| formula | case | functional | remark | result |
|---|---|---|---|---|
| scandium-doped ZrO$_2$ in the polar Pca2_1 phase, Sc on 6.25% of cation sites with compensating V_O on 1.56% of O sites | (111) film at -2% biaxial strain, one quasi-random Zr30Sc2O63 cell, single domain, axis 1 the long one and 3 along the polarization as counted from fluorite | LDA | not checked against measurements | elastic constant C44 82 GPa; elastic constant C55 92 GPa; elastic constant C66 126 GPa |
| the reaction CH3CH2O* → CH3CHO* + H* on Rh(111) | - | r²SCAN+rVV10//rev-vdW-DF2 | not checked against measurements; the slab's lower magnetic state isn't used | reaction energy (each species adsorbed separately) -0.23 eV |
| Be/Hf co-substituted wurtzite AlN with cation-site fractions of 4.17% Be and 4.17% Hf | stress-free, one quasi-random Al44Be2Hf2N48 cell, uniform polarization reversal through the layered hexagonal structure | PBEsol | the same calculation in r2SCAN+rVV10 missed its lab check; real films switch at far lower fields | intrinsic coercive field from the path's steepest slope (forward) 23.2 MV/cm; intrinsic coercive field from the path's steepest slope (backward) 23.1 MV/cm |
| zinc-blende-type GaN alloyed with Mg and Nb at cation fractions of 4.17% and 2.08%, respectively | stress-free, one quasi-random Ga45Mg2NbN48 cell | r2SCAN | not checked against measurements | energy relative to the wurtzite phase 25.9 meV per formula unit |
| gaseous GaCl(OCH2CF3) | name: chloro(2,2,2-trifluoroethoxo)gallium | ωB97M-V//ωB97X-D3(BJ) | not checked against measurements | adiabatic electron affinity 3.18 eV |
| clean Ru(0001) surface | reaction RuCpEt(CO)2 → Ru(C5H5)Et(CO)* + CO* (RuCpEt(CO)2 = dicarbonyl(cyclopentadienyl)(ethyl)ruthenium) at a full inhibitor layer of aniline (bound by aniline → C6H6N* + ½ H2; 1.9 per nm²), less one molecule per cell,, 1.57 nm² cell, gas at 10 Pa | transition-state theory on r²SCAN+rVV10 | not checked against measurements; with estimated vibrations | log10 of the prefactor of the reaction from the adsorbed state in s⁻¹ (250 °C) 13.1; log10 of the rate constant of the reaction from the adsorbed state in s⁻¹ (250 °C) 11.0 |
| adsorbate-free Si(100) with buckled Si-Si dimers in a p(2×2) arrangement | surface Si atom (bonded to 3 Si, and to Ta of the adsorbate; 0.2 Å below the adsorbate-free surface's top heavy atom) beside reacted Ta(NMe2)5 (split into C6H18N3Ta (on Si) and 2 × C2H6N (on Si)), coverage 0.85 per nm² | PBEsol ΔSCF on r²SCAN+rVV10 geometries | its lab check passed, but had no case like this; other products may be lower | core-level Si 2p3/2 binding energy (from the vacuum level of the adsorbate-free surface, calibrated to one measured line) 104.37 eV; core-level Si 2p3/2 binding-energy shift (relative to the substrate's own line) 0.03 eV |
| isolated neutral Co–Os atom pair | lowest electronic state found, classical scattering by the repulsive part of the potential, by centre-of-mass energy | scalar-relativistic LDA | not checked against measurements | momentum-transfer cross section (at 100 eV) 3.91 Å²; momentum-transfer cross section (at 300 eV) 2.64 Å²; momentum-transfer cross section (at 1000 eV) 1.56 Å²; momentum-transfer cross section (at 3000 eV) 0.880 Å² |
| copper ad-atom on a free-standing single sheet of hexagonal BN | - | r²SCAN+rVV10 | the conduction band edge is a weakly bound state; such values missed their lab check | transition level below conduction band (+1/0) 4.50 eV; transition level below conduction band (0/-1) 1.12 eV |
| the gas-phase dissociation CuHF⁺ (rearranged) → CuH + F⁺ | - | ωB97M-V//ωB97X-D3(BJ) | not checked against measurements | dissociation energy at 0 K 13.67 eV |
| 4H-silicon carbide | Si-site Pt (Pt$_\text{Si}$), on the hexagonal site of Si, net spin 3 μB at charge -1 and 2 μB at charge -2 | HISS | this method missed its lab check | transition level above valence band (-1/-2) 3.00 eV; transition level below conduction band (-1/-2) 0.68 eV |
| amorphous InGaZnO4 | O atom (bonded to 1 In, 1 Ga and 2 Zn; 2.82 Å from the defect) at an O vacancy holding one H (charge +1; as H on metal; the missing O was bonded to 2 In, 1 Ga and 1 Zn; nearest metals In at 2.0 Å, Zn at 2.1 Å, Ga at 2.2 Å, In at 2.8 Å and Zn at 3.2 Å) | r2SCAN | such values missed their lab check; a learned potential made the glass; the sign means little, as η is near 1 | quadrupole coupling C_Q of ¹⁷O -2.57 MHz; field-gradient asymmetry η 0.92 |